Simulation summary

AuIr2Si2 (101) [I4/mmm], film 6.9 angstroms in thickness by PET-OMAD-S (machine-learned potential) => specific surface energy 2.04 J m⁻²
Ni5Pd (11-20) [P-6m2], film 5.1 angstroms in thickness by vdW-DF-C09 (remark: doubtful: it includes the strain energy of another functional's geometry) => specific surface energy 2.75 J m⁻²
PdRu5Zr6 (001) [Immm], film 6.9 angstroms in thickness by HISS (remark: doubtful: it includes the strain energy of another functional's geometry) => specific surface energy 2.49 J m⁻²
SnPd6Mg5 (001) [P2/m], film 19.9 angstroms in thickness by r2SCAN meta-GGA => specific surface energy 1.25 J m⁻²
Sn2Pt2NbSc (100) [Pmn21], film 4.4 angstroms in thickness by PET-OMat-S+D3(BJ) (machine-learned potential) => specific surface energy 1.85 J m⁻²
InCa3O (11-20) [P63/mmc], film 13.7 angstroms in thickness by DFT-LDA (remark: doubtful: it includes the strain energy of another functional's geometry) => specific surface energy 1.10 J m⁻²
CaAs2 [Pnma], (010) surface, 3.8 Å film by DFT (PBEsol) => specific surface energy 0.70 J m⁻²
GaNiPdMn (100) [I-4m2], film 9.5 angstroms in thickness by PET-OMat-S (machine-learned potential) => specific surface energy 1.52 J m⁻²
NbRh4Al5 [P4/mmm], (110) surface, 4.2 Å film by r²SCAN+D3(BJ) (remark: doubtful: it includes the strain energy of another functional's geometry) => specific surface energy 2.39 J m⁻²
Ni2CoIrSc4 (11-20) [R-3m], film 8.9 angstroms in thickness by r²SCAN+rVV10 => specific surface energy 1.85 J m⁻²
InAg8 (001) [I4/mmm], film 4.1 angstroms in thickness by PET-OMat-S (machine-learned potential) => specific surface energy 0.79 J m⁻²
NbTi4CN4 (110) [I4/mmm], film 8.5 angstroms in thickness by HSE06 hybrid DFT (remark: doubtful: it includes the strain energy of another functional's geometry) => specific surface energy 1.40 J m⁻²
Ti2TaMo3 [P4mm], (110) surface, 4.4 Å film by PET-OMAD-S (machine-learned potential) => specific surface energy 2.41 J m⁻²
Y3PBi2 (10-10) [P-3m1], film 3.6 angstroms in thickness by r2SCAN meta-GGA (remark: doubtful: it includes the strain energy of another functional's geometry) => specific surface energy 1.17 J m⁻²
NbPd2Al3 [P4/mmm], (101) surface, 5.6 Å film by MS-PBEl (remark: doubtful: it includes the strain energy of another functional's geometry) => specific surface energy 1.85 J m⁻²
V3Ru4Ni [I4/mmm], (100) surface, 10.5 Å film by r²SCAN+rVV10 => specific surface energy 3.08 J m⁻²
IrScY (010) [Pnma], film 12.7 angstroms in thickness by PET-OMAD-S (machine-learned potential) => specific surface energy 1.22 J m⁻²
Ga3BN2P2 [P3m1], (11-20) surface, 6.7 Å film by HSE06 hybrid DFT (remark: doubtful: it includes the strain energy of another functional's geometry) => specific surface energy 0.44 J m⁻²
CaRbSb (100) [P4/nmm], film 8.0 angstroms in thickness by vdW-DF3-opt2 (remark: doubtful: it includes the strain energy of another functional's geometry) => specific surface energy 0.52 J m⁻²
Ru5TiSi4 (101) [P4/mmm], film 8.6 angstroms in thickness by DFT (PBEsol) => specific surface energy 2.91 J m⁻²
Pt2YMg (110) [P4/mmm], film 9.8 angstroms in thickness by rVV10 (remark: doubtful: it includes the strain energy of another functional's geometry) => specific surface energy 1.17 J m⁻²
RbLiSe [P4/nmm], (100) surface, 11.4 Å film by vdW-DF-C09 (remark: doubtful: it includes the strain energy of another functional's geometry) => specific surface energy 0.53 J m⁻²
AlPtU (10-10) [P-62m], film 17.8 angstroms in thickness by r2SCAN meta-GGA (remark: doubtful: it includes the strain energy of another functional's geometry) => specific surface energy 1.55 J m⁻²
Ag6Au2Mn (100) [C2/m], film 11.7 angstroms in thickness by r2SCAN meta-GGA => specific surface energy 1.10 J m⁻²
Pb5SSe2Te2 [C2/m], (010) surface, 4.4 Å film by r2SCAN meta-GGA => specific surface energy 0.21 J m⁻²
Ti2AlC [R3m], (11-20) surface, 7.6 Å film by DFT (PBEsol) => specific surface energy 2.64 J m⁻²
RuRb2Cl4Br2 (100) [I4/mmm], film 14.2 angstroms in thickness by r2SCAN meta-GGA (remark: doubtful: the reference from which the result counts may be unsound) => specific surface energy 0.09 J m⁻²
Sn2Ir2Ba (100) [P4/nmm], film 6.8 angstroms in thickness by optB88-vdW (remark: doubtful: it includes the strain energy of another functional's geometry) => specific surface energy 0.86 J m⁻²
In5S7 (110) [C2/m], film 7.2 angstroms in thickness by DFT (PBEsol) => specific surface energy 0.47 J m⁻²
AgPd2Ca3 (110) [P4/mmm], film 7.5 angstroms in thickness by r²SCAN+SOC => specific surface energy 0.75 J m⁻²
Ni3Pt2Fe3Mn2 (110) [P4mm], film 3.7 angstroms in thickness by DFT (PBEsol) (remark: not the ground state) => specific surface energy 2.32 J m⁻²
AlMn2W (110) [Fm-3m], film 4.1 angstroms in thickness by SevenNet-0 (machine-learned potential) => specific surface energy 2.50 J m⁻²